Calculated properties

Crystal & Space group & Functional & Remark & Enthalpy of mixing ΔH$_{mix}$ from the Amm2 end members Pb$_2$Sn$_2$Se$_3$Te and Ge$_2$Sn$_2$Se$_3$Te [meV/atom] \\
\hline
PbGeSn$_2$Se$_3$Te & Amm2 & hybrid DFT (HSE06) & doubtful: it includes the strain energy of another functional's geometry & -6.559 \\